Computed values

The (100) face of Ti6C2N (P4_2/mnm, no. 136) (thickness t = 9.9 Å) was studied in DFT-PBEsol, where its E_surf equals 3.0 J/m².
Within PET-MAD-S 1.6 (machine-learned potential), the (100) face of PdPtGe (I-4m2, no. 119) (thickness t = 4.0 Å) is found to have an E_surf of 1.4 J/m².
The (101) face of Ta4RhCo (P4/mcc, no. 124) (thickness t = 5.8 Å) was studied in PET-OMat-S (machine-learned potential), where its E_surf equals 2.5 J/m².
The (11-20) face of LaGa2Ge2 (P-3m1, no. 164) (thickness t = 4.4 Å) was studied in DFT (LDA) (remark: doubtful: it includes the strain energy of another functional's geometry), where its E_surf equals 0.9 J/m².